Simulation summary

Crystal, Case, Functional, Remark, Result
gas-phase reaction SiCl2(CO) → SiCl2 + CO, -, r2SCAN-D4//PBE0-D3(BJ), not checked against measurements, "bond dissociation enthalpy, ΔH_298 25.0 kJ mol⁻¹"
gas-phase reaction SiCl4 → SiCl3 + Cl, -, RPBE//PBE0-D3(BJ), -, ΔH_rxn at 298 K 405.8 kJ mol⁻¹
otherwise H-covered 3C-SiC(001)-2×1, "band of the Si-H stretch of SiH bonded to two C and Si (one mode per cell) at the reacting site before the step C2H2(g) → C2H2* (at the two atoms of one dimer (bare Si and bare Si)), 1.5 nm² surface cell", r2SCAN+rVV10, -, average interatomic distance in the bonds that stretch 1.482 Å; Cartesian interatomic force constant along the bond 16.7 eV/Å²
diffusion of the Al self-interstitial along the metastable form of the Σ5 (310)[001] symmetric tilt grain boundary in θ-CuAl2, -, RPBE, "not checked against measurements; metastable, as the host can rebuild around the defect; the defect's lowest form includes an antisite, and might come apart", migration energy along [001] 0.50 eV
gaseous trichloro(propyl)silane (Si(nPr)Cl3), "C atom (bonded to 3 H and C), isolated molecule", RPBE ΔSCF on r2SCAN+rVV10 geometries, -, "E_B(C 1s) (E_vac = 0, calibrated to one experimental line) 290.74 eV; ΔBE(C 1s) vs. gas-phase CH4 (reference C bonded to 4 H) -0.11 eV"
α-PbO2-structured TiO2 with 2 Ga replacing Ti and 1 vacant O site for every 12 formula units, "lowest-energy configuration found, zero stress, space group P1", r2SCAN+rVV10, not checked against measurements; the α-PbO2-type cell's phonons weren't tested, "smallest lattice constant 4.524 Å; second-longest lattice constant 4.900 Å; largest of the lattice constants a, b and c 5.503 Å; formula-unit volume 30.50 Å^3; largest displacement magnitude u_max from ideal positions 0.36 Å"
YCl2(AsH3) + Cl⁻ channel of DEA to gaseous YCl3(AsH3), -, CCSD(T)//ωB97X-D3(BJ), not checked against measurements, thermochemical onset at 0 K 2.18 eV
the gas-phase reaction TeH(hmds) → Te + SiMe3(NHSiMe3), hmds: bis(trimethylsilyl)amido, ωB97M-V//PBE0-D3(BJ), not checked against measurements; the products need a change of spin, "enthalpy of activation, ΔH‡, at T = 298 K for one step 146.2 kJ mol⁻¹; one-step free-energy barrier, ΔG‡, at T = 298 K and p = 1 bar 147 kJ mol⁻¹; one-step free-energy barrier, ΔG‡, at T = 500 K and p = 1 bar 148 kJ mol⁻¹; one-step free-energy barrier, ΔG‡, at T = 700 K and p = 1 bar 149 kJ mol⁻¹"
free-standing 2H-WS2 ML with Zr at one W site and an H atom adsorbed beside it, -, dielectric-dependent range-separated hybrid r2SCAN, -, lowest-energy charge state for a mid-gap Fermi level -1 e; highest stable charge state 1 e; minimum stable defect charge q_min -1 e
a free-standing (101) film of 8 cation layers cut from polar orthorhombic (Pca21) ZrO2, "polar axis c, in-plane lattice relaxed, with areas as cut, with 1 × (OH⁻ added on the positive face and H⁺ added on the negative face) per 37 Å² cell", HSE06 on r2SCAN+rVV10 geometries, not checked against measurements; sensitive to the arrangement of H; the k-mesh can miss a band edge, "EA (bulk band edge, positive polar face) 1.38 eV; electron affinity of the P− face measured from the bulk E_C 1.42 eV"
the aqueous equilibrium [Mg(H2O)6]²⁺ + H2PO4⁻ ⇌ [Mg(H2PO4)(H2O)5]⁺ + H2O, "ligand, in any protonation state: phosphate", PBE0-D3(BJ)/SMD//B3LYP-D4 with 12 explicit outer waters, the same calculation in ωB97M-V/SMD missed its lab check; the method's mean absolute error on like measurements is 2.2 log units, log10 K_assoc at T = 25 °C 2.1
amorphous SiO2 surface with Si-CH3 species at an areal density of 4.1 nm⁻², "C atom (in a molecule with no bond to the surface; bonded to 3 C) of intact adsorbed benzaldehyde, coverage = 0.69/nm2", PBEsol ΔSCF on r2SCAN+rVV10 geometries, "its lab check passed, but had no case like this; one small patch, and a learned potential made the glass; at best metastable, as a reacted form is lower", BE(C 1s) relative to E_vac of the surface prior to adsorption (single-line experimental calibration) 289.77 eV